Calculated properties

1. Nb₂Se₄TaTe₂ (P3m1): r2SCAN+rVV10 N(EF) 0.43 per eV per atom
2. AlB₈Nb₂Ta (P6/mmm): r²SCAN N(EF) 0.25 per eV per atom